{"compound": "monoclinic Ag1 La3 O6", "space_group": "P2/m, monoclinic", "system": "(110) facet, 12.7 Å thin film", "method": "hybrid DFT (HSE06)", "surface energy [J m-2]": 0.66}